AlCl(ads) on IrAl(110), mixed Al–Ir termination, simulation cell of 1.02 nm² in the surface plane | optB88-vdW//rev-vdW-DF2 (remark: not checked against measurements) | mean energy of adsorption per adsorbed species at 7.8 nm⁻² (more negative = stronger binding, zero = unbound): -2.95 eV | mean energy of adsorption per adsorbed species at 8.8 nm⁻² (more negative = stronger binding, zero = unbound): -2.83 eV
an isolated pair of neutral Mn and Ag atoms, lowest electronic state found, relative to the separate atoms | scalar-relativistic r2SCAN (remark: not checked against measurements) | pair potential V(r) at r = 0.6 Å: 1025.1 eV | pair potential V(r) at r = 0.7 Å: 565.4 eV | pair potential V(r) at r = 0.8 Å: 329.7 eV | pair potential V(r) at r = 0.9 Å: 201.5 eV | pair potential V(r) at r = 1 Å: 127.2 eV | pair potential V(r) at r = 1.1 Å: 82.39 eV